crystal, space group, system, functional, remark, result, measured
H:Ge(100)-(2×1) with one Ge–H bond per dimer atom, -, "ordered monolayer of the alkene C9H10 (Ge-H* + R-CH=CH2 → Ge-CH2CH2R*, R = benzyl), packing density 3.13 molecules/nm², 2 per supercell", BEEF-vdW on rev-vdW-DF2 geometries, not checked against measurements, energy change per molecule on reaction of the gas with the uncoated surface (negative if energy is released) -1.37 eV, -
zinc-blende GaP, -, "Hf on the Ga site, charge -1, spin 1, about C3v symmetry, nucleus: P with 3 Ga at 2.34 Å and 1 Hf at 2.49 Å, 2.49 Å from the atom with the most spin", PBEsol on HSE06 geometries, the isotropic part lacks core polarization; in a test radical the isotropic part was over 25% off the all-electron value, isotropic hfcc a(³¹P) -24.8 MHz; ³¹P anisotropic hyperfine coupling constant b (A∥ = a + 2b) -0.62 MHz, -
"single Re adatom on bare α-quartz SiO2(0001), closed by siloxane bridges", -, -, r2SCAN+rVV10, "this method missed its lab check on barriers; the search for paths was incomplete; the adatom is metastable, as it's lower once it enters or rearranges the surface", lowest-barrier direction's hop activation energy 0.036 eV, -
second intermediate in the aqueous cleavage of the Si-N bond of SiF3-NHSiH3 (a cluster model of silicon nitride) by acid hydrolysis with H3O⁺, -, "1 further explicit water, etchant at 1 mol/L, associative path; at this point: adduct", B3LYP-D4/C-PCM, -, Si(central)–N(leaving) bond length 1.945 Å; Si–O distance to the incoming group 1.675 Å; bond angle between the newly attached and departing groups 88 °, -
IrF6 on the Si-terminated IrSi(011) surface (axes b < a < c) with a precoverage of 5.1 F per nm², -, 1.57 nm² of surface per periodic cell, optB88-vdW//rev-vdW-DF2, the same calculation in rev-vdW-DF2 missed its lab check on clean surfaces; an adsorbed state may be short-lived; it may split as it lands, shift in adsorption energy vs. the clean surface (positive if weaker) 2.95 eV, -
one zinc atom incorporated on the silicon sublattice of NiSi at 3.3 Å below the Ni/Si-terminated (010) face, -, b < a < c setting, rev-vdW-DF2, -, Zn height above the topmost atoms of the clean surface -3.27 Å; displacement Δr of Zn from its nominal lattice site 0.08 Å; shortest d(Zn–Ni) 2.39 Å; shortest d(Zn–Si) 2.67 Å; Bader effective charge of Zn 0.28 e; greatest distance moved by a host atom 0.18 Å, -
gas-phase ligand exchange InF3 + Si(CH3)3(N(CH3)2) → In(N(CH3)2)F2 + SiF(CH3)3, -, -, ωB97M-V//ωB97X-D3(BJ), -, ratio of the Eckart tunneling-corrected to the uncorrected rate constant for the highest TS at 100 °C 1; ratio of the Eckart tunneling-corrected to the uncorrected rate constant for the highest TS at 200 °C 1; ratio of the Eckart tunneling-corrected to the uncorrected rate constant for the highest TS at 300 °C 1; ratio of the Eckart tunneling-corrected to the uncorrected rate constant for the highest TS at 400 °C 1, -
galena (PbS), Fm-3m, interstitial Na, HSE06 + a hydrogenic model with r2SCAN's band mass, "a lower state may be missing; spin-orbit coupling matters here, and is left out; this method missed its lab check", (+1/0) defect level above the top of the valence band 0.80 eV; (+1/0) defect level below the bottom of the conduction band 0.00 eV, -
"RuO4 adsorbed on aminated monoclinic HfO2(001), with 3.8 bridging NH2 and 3.8 bridging OH per nm²", -, "adsorbed without dissociation, 0.95/nm²", RPA+rSE@PBEsol//r2SCAN+rVV10, "not checked against measurements; probably bound too strongly, as single excitations are large; the surface is metastable, as it has a lower form", adsorption energy (negative if bound) -0.90 eV, -
amorphous In-Zn oxide (In:Zn = 1:3), -, "Zn atom (bonded to 4 O; 3.55 Å from the defect) at an O vacancy (charge 0; the missing O was bonded to 4 Zn; nearest metals Zn at 1.6 Å, Zn at 1.8 Å, Zn at 1.9 Å, Zn at 2.1 Å and Zn at 3.5 Å)", HSE06 on r2SCAN geometries, such values missed their lab check; a learned potential made the glass, QCC C_Q for Zn-67 -16.6 MHz, -
bare Ta(110), -, "surface Ta atom (bonded to 10 Ta, and to N of the adsorbate; 0.1 Å above the adsorbate-free surface's top heavy atom) beside intact adsorbed aniline, coverage 0.81 per nm²", PBEsol ΔSCF on r2SCAN+rVV10 geometries, "its lab check passed, but had no case like this", "Ta 4f7/2 core-level binding energy (CLBE, Fermi-level reference, aligned to one measured peak) 22.14 eV; Ta 4f7/2 core-level shift with respect to the substrate line 0.58 eV", -
"loss of one F atom from adsorbed SiF3 to the Rh(100) surface, leaving SiF2* and F*", -, -, RPBE//rev-vdW-DF2, not checked against measurements, reaction energy for separately adsorbed reactants and products 0.81 eV, -
Pb(SO4)2(H2O)3²⁻ (aq), -, "roughly square pyramidal, singlet, ligand bound by 2 sulfuryl O; ligand, in any protonation state: sulfate", ωB97M-V/SMD//B3LYP-D4 with no outer waters, -, "IAO net charge q(Pb) 1.27 e; IAO ligand charge q(SO4), mean per ligand -1.65 e; IAO charge per coordinated H2O (avg.) 0.01 e; maximum hydrogen IAO charge 0.411 e", -
N2 on Si(100)-(2×1) with each dimer atom capped by a single F, -, "adsorbed without dissociation, 0.85/nm²", RPBE-D3//r2SCAN+rVV10, not checked against measurements, adsorption energy (negative if bound) -0.11 eV, -
monoclinic HfO2 of space group P21/c doped with Y at a 6.25% cation-site fraction and H at a 3.12% anion-site fraction, -, "fully relaxed, single Hf30Y2O62H2 SQS", r²SCAN, not checked against measurements, shortest pseudocubic lattice parameter 5.135 Å; intermediate edge length of the pseudocubic cell 5.183 Å; longest pseudocubic lattice constant 5.314 Å, -
one additional Br atom incorporated in an amorphous WN matrix, -, "in one cell, at the most stable site, with nearby atoms W 2.62, W 2.65, N 2.77, N 2.97, W 2.99, W 3.03, W 3.06, W 3.10, W 3.26, W 3.27 Å away", r²SCAN, "a most stable site has a host atom moved to another place, and a lower one may have been missed; a learned potential made the glass", "ω_min of the three Br vibrational modes in the frozen-host approximation 100 1/cm; ν2 of Br (fixed host, ν1 ≤ ν2 ≤ ν3) 164 1/cm; ω_max of the three Br vibrational modes in the frozen-host approximation 189 1/cm", -
"CH4 on η2-CuAl(001), Al/Cu termination, axes chosen so that b < c < a", -, -, rev-vdW-DF2, this method missed its lab check, adsorption energy E_ads (negative = bound) -0.13 eV, -
a-GaZnO (Ga:Zn = 1:1), -, "Ga atom (neighbours O at 1.81, 1.82, 1.83 and 1.86 Å; nearest metal Zn at 2.81 Å; 2.29 Å from the defect) at interstitial H (charge +1; as a hydroxyl; nearest metals Ga at 2.3 Å, Ga at 2.3 Å, Zn at 2.4 Å, Ga at 2.7 Å and Zn at 3.0 Å)", r²SCAN, "not checked against measurements; a learned potential made the glass; includes a lasting rearrangement of the glass; without the cell's charged background, about 0.2 eV higher per unit of positive charge; with the core hole its sign may differ", "initial-state ΔBE(Ga 1s) vs. the Ga mean in the defect-free film -0.18 eV; Ga 1s binding energy shift in the initial-state approximation, relative to the same atom without the defect -0.23 eV", -
θ-Al2O3, -, "complex formed by Ga on the Al site and the H interstitial, charge 0, spin 1/2, on the Al site with 4 O at a mean 1.77 Å, about C1 symmetry, nucleus: Al with 6 O at 1.82 to 2.02 Å, 4.32 Å from the atom with the most spin", DD-PBE0 on HSE06 geometries, this charge is never the stable one; the isotropic part lacks core polarization, a_iso(²⁷Al) 16.9 MHz; axial part b of the aluminum-27 hyperfine interaction (A∥ = A_iso + 2b) 1.41 MHz, -
polar orthorhombic (Pca21) ZrO2 with Sr on 6.25% of the cation sites and Ta on 12.5% of the cation sites, -, "stress-free, one Zr26Ta4Sr2O64 SQS, monodomain, 1 = long axis, 3 = polarization direction with fluorite as the nonpolar reference", r²SCAN, not checked against measurements, stiffness tensor element c11 270 GPa; stiffness tensor element c22 356 GPa; stiffness tensor element c33 366 GPa; stiffness tensor element c23 123 GPa; stiffness tensor element c13 83 GPa; stiffness tensor element c12 105 GPa, -
bare Ru(0001), -, "one impact of a neutral 25 eV Cl atom, incident along the normal, on a line that passes 0.77 Å from Ru at the top and 1.30 Å from Ru 2.0 Å below the top, slab at 0 K, depths below the host's highest atom, negative above it", r2SCAN molecular dynamics, "one trajectory, not a mean", depth z of the projectile 32.3 fs into the simulation -1.02 Å; depth z of the projectile 40.8 fs into the simulation -1.37 Å; depth z of the projectile 48.3 fs into the simulation -1.82 Å; depth z of the projectile 55.7 fs into the simulation -2.28 Å; depth z of the projectile 63.2 fs into the simulation -2.72 Å; depth z of the projectile 70.9 fs into the simulation -3.15 Å, -
W(301) surface, "Im-3m, #229", "off-cut from (100), not reconstructed", RPBE on rescaled PBEsol geometries, not checked against measurements, work function 3.94 eV, "W (bcc, Im-3m): work function 4.5 eV"
"bare, unpassivated (100) TiN", -, "O atom (in C3H7O; bonded to C, and to Ti of the surface) of the adsorbed product of the step Ti(OiPr)4 → Ti(OiPr)3* + OiPr*, adsorbate coverage of 0.86 per nm²", r2SCAN ΔSCF on r2SCAN+rVV10 geometries, not checked against measurements; not fully relaxed in its magnetic state; the product may have lower forms, "initial-state part of the O 1s shift (relative to O bonded to C and Ti in gaseous Ti(OiPr)4, after adding the adsorbate-free surface's work function) -0.51 eV", -
"bare CoSi2(111), ending in a Si-Co-Si trilayer", -, "ordered monolayer of the amine C6H7N (R-NH2 → RNH2*, R = phenyl)", r2SCAN+rVV10 on rev-vdW-DF2 geometries, "not checked against measurements; a small difference, which magnifies errors; at one density or more, not every molecule is bonded to the surface", differential reaction energy per molecule from 3.28 to 4.10 molecules/nm² (negative = favorable) -0.7 eV, -